Formula	Case	Functional	Remark	Ga 2p3/2 core-level binding energy (CLBE, from the surface's pre-adsorption vacuum level, aligned to one measured peak) [eV]
pristine β-Ga2O3(010)	surface Ga atom (bonded to 3 O, and to O of the adsorbate; 0.1 Å below the adsorbate-free surface's top heavy atom) beside the adsorbed product of the step H2O → OH* + H* (H2O dissociates at a bond to H), surface coverage 0.73 nm⁻²	r²SCAN ΔSCF on r²SCAN+rVV10 geometries	its lab check passed, but had no case like this; the surface is metastable, as it has a lower form; its calibration, in a metal, may not carry over; the product may have lower forms	1123.87